Computed values

PBEsol + Boltzmann transport run on fcc Al(111) substrate with a thin melt-and-quench TiN coating, 43×10¹⁴ atoms/cm² in the layer, 2-sample average, 111 Å² lateral cell (remark: the same calculation in r2SCAN missed its lab check; a learned potential made the layer; so thin a layer can crystallize, which makes the result depend on the cell) finished: diffuse scattering fraction 1 - p (0 for specular scattering) = 0.953, thickness-normalized surface resistivity contribution, Δρ·t per surface, thick film = 8.51 μΩ cm nm
PBE0-D3(BJ)/SMD//B3LYP-D4 run on Ge–O hydrolysis (cluster: Ge(OH)F2-OGe(OH)3, model for: GeO2, reagent and solvent: water), associative route in pure H₂O, 3 explicit waters in addition to the reactants (remark: this method missed its lab check; the change with temperature is unreliable) finished: log10(k_Eyring/s⁻¹) per bond at 80 °C in pure water = 8.7, log10(k_Eyring/s⁻¹) per bond at 160 °C in pure water = 8.2
ωB97M-V//ωB97X-D3(BJ) run on gas-phase dissociation ZnEt(NHMe)⁺ → ZnEt⁺ + NHMe (remark: not checked against measurements) finished: 0 K dissociation energy = 2.38 eV
r²SCAN-D4//PBE0-D3(BJ) run on gas-phase reaction Sn(NEtMe)4 + NH3 → Sn(NH2)(NEtMe)3 + HNEtMe (remark: not checked against measurements; the barrier from the reactants' complex may be much higher) finished: enthalpy of activation at 298 K (one step, relative to separated reactants) = 19.4 kJ mol⁻¹
HSE06-D3//r²SCAN+rVV10 run on Al(iBu)3 adsorbed on hydroxylated α-Al2O3(0001), with 15.3 bridging OH per nm², coverage 0.73 per nm², intact (remark: not checked against measurements) finished: E_slab+ads − E_slab − E_ads,free = -1.98 eV
PBEsol run on wurtzite-type Ga0.75Sc0.25N with yttrium substituted on 8.33% of the cation sites, zero external stress, random alloy modelled by one Ga32Sc12Y4N48 SQS (remark: not checked against measurements) finished: a-axis lattice constant = 3.327 Å, c-axis lattice parameter = 5.199 Å
B2GP-PLYP-D3(BJ)//ωB97X-D3(BJ) run on reaction GeH2(NH2)(g) → GeH2(g) + NH2(g) (remark: not checked against measurements) finished: bond strength (BDE, 0 K) = 2.57 eV
r²SCAN run on Pca2_1 HfO2:(Y,Gd) with 6.25% Y and 6.25% Gd on the cation sublattice and 3.12% charge-compensating V_O on the O sublattice, σ = 0, Hf28Y2Gd2O62 SQS (one configuration), monodomain, direction 1 = longest axis, direction 3 = +P defined from the fluorite structure (remark: not checked against measurements) finished: piezoelectric strain constant d33 = -0.9 pm/V, piezoelectric strain constant d31 = -1.0 pm/V, piezoelectric strain constant d32 = -2.2 pm/V, piezoelectric strain constant d15 = 0.4 pm/V, piezoelectric strain constant d24 = 7.8 pm/V, d33,f (clamped film, along c) = -1.99 pm/V
optB88-vdW//r²SCAN+rVV10 run on bare W(110), reaction HfCp(NMe2)3 → C11H22HfN3* + H* (by C-H scission; HfCp(NMe2)3 = (cyclopentadienyl)tris(dimethylamido)hafnium) at a full inhibitor layer of pyridine (bound by pyridine → C5H4N* + ½ H2; 4.7 per nm²), less one molecule per cell,, 1.48 nm² cell (remark: not checked against measurements; the inhibitors move aside, over an unknown barrier) finished: E_TS − E(separated reactants) = 0.22 eV, reaction barrier from the adsorbed state = 1.36 eV, ΔE‡ shift of the TS level by the inhibitor (inhibited − uninhibited, best site on each) = 2.74 eV
optB88-vdW//rev-vdW-DF2 run on SiHOC(CH3)(CHC(CH3)(O)) adsorbed on the silicon-terminated (011) surface of IrSi (indexed with b < a < c) (remark: the same calculation in rev-vdW-DF2 missed its lab check) finished: reaction energy of formation from gaseous CH4, H2O, SiH4 and H2 = 1.66 eV
LAK on r²SCAN geometries run on low-density non-crystalline InGaZnO4 (mass density 5.53 g/cm³), O atom (bonded to 2 In and 1 Zn; 3.00 Å from the defect) at an O vacancy holding two H (charge 0; as two H on metals; the missing O was bonded to 2 In and 1 Zn; nearest metals In at 2.0 Å, Zn at 2.1 Å, In at 2.1 Å, Zn at 3.6 Å and Zn at 3.6 Å) (remark: such values missed their lab check; a learned potential made the glass) finished: ¹⁷O quadrupolar coupling constant C_Q = 3.84 MHz
RPBE on rescaled r²SCAN geometries run on cubic AlNi [Pm-3m, no. 221], substrate-free layer, 0.4 nm thick, parallel to the (110) plane, 2 ML, T = 300 K, I ∥ [001] (remark: not checked against measurements) finished: G_ball/W = 6.57 G₀/nm, specific ballistic conductance G_b/A = 1.23 ×10¹⁵ S/m², specific ballistic conductance (G/A) divided by its bulk value = 1.28, ratio of electrical conductivity to that of the bulk for a common constant relaxation time = 0.819
transition-state theory on r²SCAN+rVV10 run on amorphous Ta2O5, one He atom (remark: not checked against measurements; a learned potential made the glass; uncertain by an order of magnitude or more; a real film may be far more permeable; in some cells the barrier is only a lower bound for its path) finished: log10 of the permeability coefficient in mol/(m·s·Pa) at infinite dilution and 25 °C, median over 5 simulation cells = -27.7, log10 of the permeability coefficient in mol/(m·s·Pa) at infinite dilution and 200 °C, median over 5 simulation cells = -22.4, log10 of the permeability coefficient in mol/(m·s·Pa) at infinite dilution and 400 °C, median over 5 simulation cells = -19.7
optB88-vdW//rev-vdW-DF2 run on dissociation of adsorbed CH2NH2 into adsorbed CHNH2 and H on Ru(0001) (remark: not checked against measurements) finished: reaction energy with each species adsorbed separately = -0.20 eV
r²SCAN+rVV10 run on tetragonal (P42/nmc) phase of ZrO2 doped with La on 18.8% of cation sites, with 4.69% of the O sites vacant for charge compensation, zero external stress, random alloy modelled by one Zr26La6O61 SQS (remark: the tetragonal cell is distorted, and is tetragonal only on average; nearer to cubic than to tetragonal) finished: effective coordination number of lanthanum = 7.4, mean bond length of lanthanum atoms = 2.447 Å, effective coordination number of zirconium = 6.5, mean bond length of zirconium atoms = 2.150 Å, effective coordination number of oxygen = 3.3, mean bond length of oxygen atoms = 2.177 Å
rev-vdW-DF2//r²SCAN+rVV10 run on AlMeCl2 adsorbed on bare Si(100), with buckled dimers (p(2×2)), adsorbed as the whole molecule, 0.85 per square nanometre (remark: the same calculation in r2SCAN+rVV10 missed its lab check; counts from the monomer, though the vapour can be largely dimers; at best metastable, as a reacted form is lower in r2SCAN+rVV10) finished: E_slab+ads − E_slab − E_ads,free = -1.99 eV
harmonic transition-state theory on rev-vdW-DF2 run on SiFI3(a) → SiFI2(a) + I(a) on the Si-terminated (111) face of NiSi2 (remark: this method missed its lab check on barriers; the saddle is mainly another motion than the bond's breaking) finished: log10 of the forward rate constant in s⁻¹ at 200 °C = 10.5, log10 of the forward rate constant in s⁻¹ at 300 °C = 10.9, log10 of the forward rate constant in s⁻¹ at 400 °C = 11.1, lg(k_rev/s⁻¹) at 300 °C, site-normalised, unit coverages = 0.6, log10 of the reaction probability per gas-surface collision at 300 °C = -1.1
r²SCAN-D4//ωB97X-D3(BJ) run on gas-phase dissociative ionization e⁻ + MeOH → OCH3⁺ (rearranged) + H + 2 e⁻, parent molecule: methanol finished: thermochemical onset at 0 K = 11.59 eV
r²SCAN+rVV10 run on substrate-free 1L 2H-MoS2 with one Br adatom (remark: such values missed their lab check) finished: trap level E_t − E_v (1+/0) = 0.16 eV, trap depth E_c − E_t (1+/0) = 1.61 eV, ε(+1/0) − E_vac = -6.00 eV, trap level E_t − E_v (0/1-) = 1.27 eV, trap depth E_c − E_t (0/1-) = 0.50 eV, ε(0/-1) − E_vac = -4.89 eV
HISS run on N dangling bond (backed by two Si) with Se in place of the N near the interface of nitrided SiO2 on Si(001), at a depth of 2.0 Å in amorphous SiO2 from interface 2 (remark: one site in one model; shallow levels aren't counted) finished: most stable charge state over the full Si bandgap = 0.00 e
transition-state theory on rev-vdW-DF2//r²SCAN+rVV10 (no better than guessing on published processes) run on bare W(110) versus amorphous Si3N4 with 4.3 NH2 and 4.3 NH per nm², initial uptake of HfCl4 after the inhibitor N,N-dimethylaniline (100 Pa; a layer with a one-molecule gap in each cell wherever it stays), gas-phase precursor at a pressure of 10 Pa (remark: this method missed its lab check on sticking probabilities; first steps on ideal surfaces, not a film's selectivity; one patch of a glass that a learned potential made; the slab has a lower form; this approach missed its lab check on selectivity; uptake on Si3N4 may be too high; uptake on W(110) may be too high) finished: log10 of the relative uptake rate on W(110) versus Si3N4 at 150 °C = 0.0, log10 of the relative uptake rate on W(110) versus Si3N4 at 250 °C = 0.0, log10 of the relative uptake rate on W(110) versus Si3N4 at 350 °C = 0.0
PBEsol run on coherent rutile TiO2/GeO2 multilayer with periodic (100) stacking, alternating 3 and 3 cation planes, relaxed to zero stress, space group P2/m, ideal rutile axes, single-domain response at constant strain and 0 K (remark: the same calculation in r2SCAN+rVV10 missed its lab check; undoped rutile TiO2 comes out much too soft) finished: out-of-plane dielectric constant between fields of ±1 MV/cm = 30.2, field-induced out-of-plane polarization at 1 MV/cm = 2.58 μC/cm², energy-storage density W at E = 1 MV/cm (E ⊥ layers) = 1.29 J/cm³
r²SCAN+rVV10 run on TiO2 (rutile), (101) film strained 50% of the way to the lattice of IrO2, space group P21/c, the ideal rutile cell's axes (remark: this method missed its lab check; r2SCAN+rVV10 missed a lab check of how strain shifts anatase's soft mode; undoped rutile TiO2 comes out much too soft) finished: soft phonon frequency for polarization along a = 111 cm⁻¹, wavenumber of the soft transverse optical phonon polarised along b = 126 cm⁻¹, soft-mode frequency ω_s in the c direction = 111 cm⁻¹, fractional soft-mode contribution to ε_ion along a = 0.68, Δε_soft/ε_ion along b = 0.97, soft-mode dielectric strength normalised to the sum over all polar phonons (E ∥ c) = 0.37
r²SCAN-D4//PBE0-D3(BJ) run on gas-phase reaction [BMe2(NEt2)]2 → 2 BMe2(NEt2) (remark: not checked against measurements) finished: Δ_dissH(298 K) = 5.1 kJ mol⁻¹
CCSD(T)//ωB97X-D3(BJ) run on gas-phase dissociative ionization e⁻ + Si(allyl)Me3 → Si(allyl)Me2 + CH3⁺ + 2 e⁻ (remark: not checked against measurements) finished: thermochemical onset at 0 K = 13.71 eV
transition-state theory on HSE06-D3(BJ)//r²SCAN+rVV10 run on native cobalt oxide, modelled as wurtzite CoO(0001) with 5.7 bridging OH/nm², reaction [C4H9S]* + MoCl5 → Cl* + [C4H9S]MoCl4 at a full inhibitor layer of butanethiol (bound by BuSH + OH* → C4H9S* + H2O; 5.7 per nm²), less one molecule per cell,, 1.40 nm² periodic slab, gas held at 10 Pa (remark: not checked against measurements; from a constrained structure, not a true saddle; in the adsorbed product the ligand only bridges to the surface; its electronic state is in doubt; other bonds change too; the adsorbed precursor is ionized, so this holds only at about one per cell; the top may be a constrained point on the way into the layer; with estimated vibrations) finished: log10 of the net rate per site in s⁻¹ at 250 °C, for this reaction in the absence of competing ones = -6.3, log10 of the net rate per site in s⁻¹ at 400 °C, for this reaction in the absence of competing ones = -4.9, log10 of the net rate per site in s⁻¹ at 550 °C, for this reaction in the absence of competing ones = -4.1
r²SCAN run on Cu [Fm-3m], free-standing 1.24 nm thick (111) film, 6 atomic layers, with 9 O atoms/nm² adsorbed in an ordered layer on the top face (remark: magnetic here, unlike the bulk, perhaps spuriously; functionals differ widely on its moments) finished: Fermi-level DOS normalized per conductor atom = 0.344 states/(eV atom)
binary-encounter-Bethe (BEB) theory on Hartree-Fock orbitals with an ωB97M-V threshold run on gaseous MoCp(allyl)(CO), name: (allyl)(carbonyl)(cyclopentadienyl)molybdenum (remark: not checked against measurements; Hartree-Fock's electronic state may differ from DFT's; a ground state's spin is unsure) finished: k_ion (Maxwellian electrons, k_BT = 2 eV) = 1.7e-15 m³/s, k_ion (Maxwellian electrons, k_BT = 3 eV) = 9.1e-15 m³/s, k_ion (Maxwellian electrons, k_BT = 5 eV) = 4.5e-14 m³/s, k_ion (Maxwellian electrons, k_BT = 10 eV) = 2e-13 m³/s
harmonic transition-state theory on r²SCAN+rVV10//rev-vdW-DF2 run on the reaction TiF4* + AlCl2* → AlCl2F* + TiF3* on Al-terminated Al3Ti(110) (remark: the same calculation in rev-vdW-DF2 missed its lab check on barriers; may include the slab's own magnetism) finished: lg(k_rev/s⁻¹) at 300 °C, site-normalised, unit coverages = 9.9
LAK on r²SCAN geometries run on a-InZnO (In:Zn = 1:1), Zn atom (bonded to 4 O and 1 H; to 4 O without the defect; 2.01 Å from the defect) at interstitial H (charge -1; as H on metal; nearest metals Zn at 1.8 Å, In at 1.9 Å, Zn at 2.0 Å, Zn at 3.0 Å and In at 3.1 Å) (remark: such values missed their lab check; a learned potential made the glass; it may ionize in a larger cell; usually not the lowest form at this charge) finished: QCC C_Q for Zn-67 = -7.7 MHz
r²SCAN run on tetragonal PbTiO3 [P4mm], Sn on Pb's site finished: Q_Bader(Sn), q = +2 = 2.54 e, Q_Bader(Sn), q = 0 = 1.47 e
r²SCAN run on cubic Rh [Fm-3m, no. 225], substrate-free layer, 1.76 nm thick, parallel to the (111) plane, thickness: 8 atomic layers, top-side adsorbate: ordered H at 8 atoms/nm², temperature: 300 K, transport direction: [10-1] (remark: not checked against measurements; magnetic here, unlike the bulk, perhaps spuriously; functionals differ widely on its moments; for the clean film: the relaxation wasn't fully converged; for the clean film: its moments are unsure) finished: ballistic conductance normalised by that of the bare film for the same transport direction = 0.921